Simulation summary

At the r2SCAN meta-GGA level, AlCo₂Ta₂Sb (space group #122) (remark: doubtful) shows a mean electron mass of 1.19 m_e.
According to HSE06 hybrid DFT, Ba2TiSTe2Se (space group Immm) (remark: doubtful: it includes the strain energy of another functional's geometry) has an energy of formation of -1.73 eV/atom.
At the HSE06 hybrid DFT level, SnAg₂SSe₂ (space group #36) shows a theoretical smallest direct gap of 0.873 eV.
According to DFT (PBEsol), Rh₃ReCa₂ (space group #166) has a density of states within about 0.4 eV of the Fermi level of 0.598 states/eV per atom.
According to DFT (PBEsol), ordered Zr₀.₇₅Ti₀.₂₅Sb₀.₅As₀.₅ (space group #187) (ordered, space group P3m1, 15% unlike pairs) (remark: doubtful: a label or description may not fit the structure that was computed) has a density of states within about 0.4 eV of the Fermi level of 0.366 states/eV per atom and an energy relative to the P3m1 order with 20% unlike pairs of 0.995 meV/atom.
According to MN12-L, Mo₃NbCN₃ (space group #156) (under biaxial strain of +2.4% in the (0001) plane, other dimensions fixed) has a density of states within about 0.2 eV of the Fermi level of 0.322 states/eV per atom.
At the GAM level, Zn₃STe₂ (space group #156) (remark: without LO-TO splitting) shows a top optical phonon of 296 cm-1.
At the RPA@PBEsol level, CoNi3 (space group I4/mmm) (remark: doubtful: it includes the strain energy of another functional's geometry) shows an energy of formation of 0.01 eV/atom.
At the r2SCAN meta-GGA level, Nb₄Ta₂As₃N₃ (space group #8) shows a volume of 14.1 Å³/atom.
At the PET-OMat-S (machine-learned potential) level, MgCoCl3I (space group P1) shows a bulk modulus of 5 GPa.
At the mBJ level, ordered Ga₀.₄Al₀.₆As₀.₂Sb₀.₈ (space group #8) (-1% uniaxial deformation along [010]) shows a theoretical band gap of 1.06 eV.
At the r2SCAN meta-GGA level, Ga₂ZnSeTe₃ (space group #1) (ordered, space group P1, 42% unlike pairs) shows an energy of formation of -0.53 eV/atom.
According to r2SCAN meta-GGA, TiTa7 (space group P4/mmm) has a volume of 18.0 Å³/atom.
According to HSE06 hybrid DFT, Cu5Al7 (space group Amm2) has a theoretical band gap of 0.00 eV.
According to r2SCAN meta-GGA, Sn₄Cu₂NbZr (space group #8) (at a pressure of 16 GPa) has a lattice constant a of 16.80 Å, a lattice constant b of 5.599 Å, a lattice constant c of 8.821 Å, a density of 9.438 g/cm³, a mean distance to the nearest neighbour of 2.679 Å and a shortest distance from Zr to its first shell of neighbours of 2.868 Å.
According to HSE06 hybrid DFT, BaMnAs2O8 (space group C2/m) has a largest spin moment on one atom of 2.918 μB.
According to MACE-MPA-0 (machine-learned potential), AlRuSr₂O₆ (space group #225) (under biaxial strain of +1% in the (001) plane) (remark: not the ground state) has a volume of 11.9 Å³/atom.
According to MACE-MPA-0 (machine-learned potential), Ta₂Zr₂C₃ (space group #12) (remark: without LO-TO splitting) has a top optical phonon of 652 cm-1.
According to PBEsol+DMFT, Al₂Mo₂C (space group #194) has a theoretical band gap of 0.00 eV.
At the DFT (PBEsol) level, CsGaTe2 (space group Ama2) shows a mean electron mass of 0.66 m_e.
At the GAM level, Mo₅Co₄Nb (space group #123) (in the unit cell of NbW₄Mo₅) shows a net moment of 1.02 μB/atom.
At the HSE06+D3(BJ) level, orthorhombic antimony(III) sulfide (+1.5% uniaxial deformation along [001]) shows a theoretical band gap of 1.86 eV. In experiments on unstrained Sb2S3 (Pnma), the band gap is 1.78 eV (298 K, direct).
According to MACE-MPA-0 (machine-learned potential), Ni₄ZrHf₂Sb₄ (space group #121) (remark: without LO-TO splitting) has a top optical phonon of 236 cm-1.
According to mBEEF, Y3TaCo8 (space group R3m) (remark: doubtful: it includes the strain energy of another functional's geometry) has an energy of formation of -0.11 eV/atom.